DFT results

Li31MnO8SCl15 (Cm) by r²SCAN => E_form -1.98 eV per atom
Al13TiO7N9 (Pm) by r²SCAN => E_form -2.20 eV per atom
Y4ScPt3 (I4/mcm) by r²SCAN => E_form -1.06 eV per atom
GdAg8In7Te12Se4 (P1) by r²SCAN+rVV10 => E_form -0.42 eV per atom
RbSc3O5 (Cmcm) by r²SCAN => E_form -3.42 eV per atom
Sc4MgCl (P-6m2) by r²SCAN+rVV10 => E_form -0.49 eV per atom
(COS)(PF5)7 (P3m1) by r²SCAN+rVV10 => E_form -2.67 eV per atom
L12-ordered Fe3Pt by r²SCAN => E_form -0.15 eV per atom
AuTi15O32 (P-1) by r²SCANh => E_form -3.11 eV per atom
CdSiTe3 (C2/m) by r²SCAN+rVV10 => E_form -0.07 eV per atom
AlTe (P63/mmc) by HSE => E_form -0.51 eV per atom
Cu2MoTe4 (I-43m) by r²SCAN => E_form -0.11 eV per atom
GdIn17As6Se36 (P1) by r²SCAN+rVV10 => E_form -0.58 eV per atom
Mn2RuAg (I4/mmm) by r²SCAN => E_form 0.05 eV per atom
MgZrRh2 (Fm-3m) by r²SCAN => E_form -0.85 eV per atom
Nb2W3Re3N12 (P-62m) by GGA-PBEsol => E_form -0.58 eV per atom
CuTi5Te10 (Cm) by r²SCAN => E_form -0.74 eV per atom
KAs3O6 (P21) by HSEsol => E_form -1.41 eV per atom
Cu2NiReTe4 (Fmm2) by r²SCAN+rVV10 => E_form 0.09 eV per atom
Ir6Pd2B8Br3 (P-1) by r²SCAN => E_form -0.23 eV per atom
SrLa16Au24Al7 (Cm) by r²SCAN => E_form -0.83 eV per atom
Mn5Ga2Al (I4/mmm) by r²SCAN => E_form -0.20 eV per atom
Ti29N30 (P3m1) by r²SCAN => E_form -1.89 eV per atom
AgBiS2 (C2/c) by r²SCAN+rVV10 => E_form -0.33 eV per atom [experiment: AgBiS2 (phase not stated): formation enthalpy = -118.6 kJ/mol, or -0.3073 eV/atom (298 K, EMF)]